{"formula": "CaZn5O6", "sg": "C222", "xc": "BEEF-vdW", "electron effective mass [m_0]": 0.24}
{"formula": "SnTiZr2", "sg": "P4/mmm, tetragonal", "xc": "r²SCAN", "formation energy [eV per atom]": -0.35}
{"formula": "AgTi6Ge", "sg": "P-6m2, hexagonal", "xc": "LDA+SOC", "remark": "doubtful: it includes the strain energy of another functional's geometry", "formation energy [eV per atom]": -0.22}
{"formula": "RbPSSe2", "sg": "Immm, orthorhombic", "xc": "r²SCAN", "remark": "without LO-TO splitting", "highest Γ-point phonon frequency [cm⁻¹]": 519}
{"formula": "Lu3Y2GaN6", "sg": "P-6m2", "xc": "GAM", "electron effective mass [m_0]": 0.33}
{"formula": "CuGeF6", "sg": "P-1, triclinic", "case": "(001) plane strained biaxially by -1.5%, remaining dimensions unchanged", "xc": "SevenNet-0 (machine-learned potential)", "elastic strain energy [meV atom⁻¹]": 0.953, "mean in-plane stress (negative in compression) [GPa]": -0.847}
{"formula": "TiV2MoSe6", "sg": "R3", "xc": "GGA-PBEsol", "remark": "doubtful", "lowest q = 0 optical phonon frequency ν_opt (minus sign if imaginary) [cm⁻¹]": 51.95}
{"formula": "Al2GaBN4", "sg": "I-42m, tetragonal", "case": "(001)-plane biaxial strain: -3%", "xc": "r²SCAN", "lowest q = 0 optical phonon frequency ν_opt (minus sign if imaginary) [cm⁻¹]": 272.9, "directionally averaged lattice thermal conductivity κL at room temperature [W/m·K]": 103.5, "κL perpendicular to c at room temperature [W/m·K]": 110.4, "lattice thermal conductivity parallel to c (300 K) [W/m·K]": 89.77, "orientation-averaged phonon thermal conductivity at room temperature for isotopically pure material [W/m·K]": 109.7}
{"formula": "Si5C3Ge2", "sg": "I-4m2, tetragonal", "case": "(001)-plane biaxial strain: -1.6%", "xc": "PET-OMAD-S (machine-learned potential)", "lowest q = 0 optical phonon frequency ν_opt (minus sign if imaginary) [cm⁻¹]": 89.06}
{"formula": "Zn2RbBO3Cl2", "sg": "R32, rhombohedral", "case": "P = 1.5 GPa", "xc": "GGA-PBEsol", "remark": "without LO-TO splitting", "highest Γ-point phonon frequency [cm⁻¹]": 1264}
{"formula": "SnPb4Se2Te3", "sg": "R3m, rhombohedral", "case": "(0001)-plane biaxial strain: -3%", "xc": "LDA", "calculated energy gap [eV]": 0.00}
{"formula": "Al2ZnTa", "sg": "P4/mmm, tetragonal", "xc": "rev-vdW-DF2", "electronic DOS in a window of about ±0.2 eV centered on the Fermi energy [states/eV per atom]": 0.445, "⟨vF⟩ [10⁵ m/s]": 6.148}
{"formula": "AlInTa2", "sg": "I-4m2, tetragonal", "case": "cell parameters taken from Zr2InAl", "xc": "HSE06", "calculated energy gap [eV]": 0.00}
{"formula": "K2CaPbO4", "sg": "P2/m", "xc": "GW (G0W0 from r2SCAN)", "calculated direct band gap [eV]": 2.803}
{"formula": "HfNb3Sn2", "sg": "Amm2", "xc": "TM", "electronic DOS in a window of about ±0.4 eV centered on the Fermi energy [states/eV per atom]": 0.694, "enthalpy of mixing ΔH_mix from the I4/mmm end members Nb2Sn and Hf2Sn [meV atom⁻¹]": 17.64}
{"formula": "MoNbSe3Te", "sg": "P3m1, trigonal", "case": "(0001)-plane biaxial strain: -2%", "xc": "r2SCAN+D3(BJ)", "lowest q = 0 optical phonon frequency ν_opt (minus sign if imaginary) [cm⁻¹]": 24.33}